First-principles data

Formula, Symmetry, Functional, Result
C12H28Br12Cu6N4Pb, R-3, r²SCAN+rVV10, average N Bader charge -1.07 e; average H Bader charge 0.15 e; average Pb Bader charge 1.19 e; average Cu Bader charge 0.50 e; average C Bader charge 0.25 e; average Br Bader charge -0.61 e
Mn3Fe2RhAs3, Amm2, DFT-r2SCAN, average Mn Bader charge 0.84 e; average Fe Bader charge 0.18 e; average Rh Bader charge -0.48 e; average As Bader charge -0.80 e
Sr5BiAs2, I4/mcm, r²SCAN+rVV10, average Sr Bader charge 1.30 e; average Bi Bader charge -2.08 e; average As Bader charge -2.03 e
Ni3Cu, Pmmn, DFT-r2SCAN, average Ni Bader charge -0.01 e; average Cu Bader charge 0.02 e
LaRhIn5, P4/mmm, DFT-r2SCAN, average La Bader charge 1.24 e; average Rh Bader charge -0.99 e; average In Bader charge -0.05 e
La2Au3Al6, P-62m, DFT-r2SCAN, average La Bader charge 1.60 e; average Au Bader charge -3.02 e; average Al Bader charge 0.98 e
K3Li2RhF9, P-3m1, DFT-r2SCAN, average K Bader charge 0.90 e; average Li Bader charge 0.91 e; average Rh Bader charge 1.98 e; average F Bader charge -0.72 e
LiCaCu2Cl6, P-1, r²SCAN+U, average Li Bader charge 0.92 e; average Ca Bader charge 1.60 e; average Cu Bader charge 0.85 e; average Cl Bader charge -0.70 e